Computed values

Substitutional N on the O site neighboring substitutional F on the O site (NO–FO) in A-type lanthanum oxide (charge 0, at a 6-fold site of O and a 4-fold site of O, Cs symmetry, local vibrational mode: the only one) was studied in HSE06 at r²SCAN's lattice (remark: its lab check passed, but had no case like this; may lie within the host's longitudinal optical band), where its harmonic wavenumber equals 574 cm-1.